Computed values

Rh1 Ti2 [I4/mmm, tetragonal] by r²SCAN+D3(BJ)-ATM => atomic volume 15.1 Å³/atom
In1 S1 Te1 Y1 [R3m, rhombohedral] by optB86b-vdW => atomic volume 29.5 Å³/atom
chalcopyrite CdSnAs2 [I-42d], +2% uniaxial strain along [110] by DFT-r2SCAN => strain averaged over the two transverse directions -0.595 %
ordered Mg0.75Zn0.25Se [Amm2, orthorhombic], (010) in-plane biaxial strain of +2% by r²SCAN+D4 => direction-averaged optical dielectric constant 4.531, static refractive index n(0) averaged over directions 2.129
Nb6 Ta1 Zn1 [Pm-3, cubic] by DFT-r2SCAN (remark: doubtful) => electron-phonon coupling strength λ 1.477, mean free path of electrons at 300 K 1.311 nm
GeSb2S2Te2 [R3m] by DFT (LDA) => formation energy per atom -0.20 eV/atom
chalcopyrite zinc tin nitride, P = 7.5 GPa by DFT-HSE06 => calculated direct band gap 1.372 eV
Au2 Sr1 Te2 [P-3m1, trigonal] by optPBE-vdW => formation energy per atom -0.69 eV/atom
Ag3 Au1 [P-6m2, hexagonal] by PET-OMat-S (machine-learned potential) => formation energy per atom -0.03 eV/atom
Hf1 O3 Zn1 [R-3, rhombohedral] by SevenNet-0 (machine-learned potential) => elastic stiffness constant C44 24.22 GPa, Poisson's ratio (Voigt–Reuss–Hill average) 0.402, longitudinal wave speed cL in a polycrystal 4.936 km s⁻¹, S-wave velocity of the polycrystalline material 2.003 km s⁻¹, elastic Debye temperature θD 296.0 K
NiSnO3 (nickel(II) stannate) [R-3, rhombohedral], uniaxial strain ∥ [11-20]: -2.25% by DFT-r2SCAN => calculated energy band gap 1.79 eV
In3 N6 Sc2 Y1 [P-3m1, trigonal] by DFT-PBEsol => calculated direct band gap 1.073 eV
MoRhPt2Al4 [P4mm] by optB86b-vdW (remark: doubtful: it includes the strain energy of another functional's geometry) => formation energy per atom -0.72 eV/atom
LaAuO2 [R-3m], +1% biaxial strain in the (0001) plane by DFT-r2SCAN (remark: without LO-TO splitting) => highest optical phonon frequency at Γ 636 cm⁻¹
Ag2 At6 Hg1 Li3 [P31m, trigonal] by r²SCAN+SOC => average DOS within approximately ±0.4 eV of the Fermi level 0.227 states/eV per atom
As4 B5 N1 [Imm2, orthorhombic] by DFT-PBEsol (remark: doubtful: the gap is so narrow that the bands may be inverted) => mh* (harmonic average over directions) 0.244 m0